First-principles data

MACE-MPA-0 (machine-learned potential) predicts that Ni7Pd2 (space group P-31m) has an average volume per atom of 12 Å³/atom. DFT-PBEsol predicts that PtNi₈CuSn₂ (space group P3m1, #156) has an average volume per atom of 12 Å³/atom.